{"compound": "4H-SiC", "system": "Ga_Si–B_C, 4H polytype, charge -1, spin 1/2, on the hexagonal site of Si and the quasi-cubic site of C, about Cs symmetry, nucleus: Si with 3 C at 1.89 to 1.90 Å and 1 B at 1.91 Å, 1.91 Å from the atom with the most spin, mean of 2 alike", "method": "HSE06", "remark": "the isotropic part lacks core polarization", "A_iso(²⁹Si) [MHz]": 17.8, "²⁹Si anisotropic hyperfine parameter b (with A∥ = a + 2b) [MHz]": -2.30}